First-principles data

[r²SCAN+D3(BJ)] W4Se7Te in Pm: computed smallest valence-to-conduction band gap at the same k-point = 1.275 eV
[PBE] ordered Hf0.5Ti0.5S2 in I-4m2, +1.5% biaxial strain in the (100) plane, other dimensions held: strain energy per atom = 3.751 meV atom⁻¹, average in-plane stress (tensile positive) = 1.723 GPa
[PBEsol] rock-salt PbSe in Fm-3m: E_form = -0.54 eV/atom [experiment: formation enthalpy -99.5 kJ/mol, or -0.516 eV/atom (298.15 K, recalculated from 473-573 K data, electrochemical cell)]
[HSE06@PBE] ordered Ge0.5Si0.5O2 in Cmmm, +1% biaxial strain in the (100) plane: computed energy band gap = 4.74 eV